Calculated properties

Crystal  Space group  Method  Result
Ca$_6$BiO$_6$  I4/mmm  the RPA on the rivals' mixture (on r2SCAN's orbitals)  E$_{RPA}$(compound) − E$_{RPA}$(competing phases) 122 meV/atom
BeThO$_3$  Pm-3m  r2SCAN  incompressibility 250 GPa